Cd5STe4 (Imm2), (100) surface, 4.5 Å film by WC (remark: doubtful: it includes the strain energy of another functional's geometry) => surface energy 0.3 J/m²
Ti4FeZn(110) surface (P4/mmm), 6.2 Å film by PBEsol => magnetic moment 0.2 μB per atom
Ta3Nb4N7 (Amm2), Hf_Nb (site 4 of 4), 12.5% Hf by r²SCAN+SOC => density of states within about 0.4 eV of the Fermi level 0.204 states/eV per atom
Co6Cu(001) surface (C2/m), 14.7 Å film by HSE06 => magnetic moment 1.7 μB per atom
TaSi2 (P3_112), Au_Ta, 1 in 9 by PBEsol => substitution energy 3.6 eV
LaHfRh2(110) surface (P4/mmm), 4.6 Å film by r2SCAN (remark: doubtful) => density of states within about 0.2 eV of the Fermi level 0.641 states/eV per atom
AlSeO4F (P-1), neutral V_F, 28-atom cell by r²SCAN+D3(BJ)-ATM => net spin moment of the cell 1 μB
Co3In7 (Im-3m), neutral V_In (7-fold site), 40-atom cell by r2SCAN => mean outward shift of the defect site's first shell of neighbours -0.262 Å, largest shift of a host atom 0.777 Å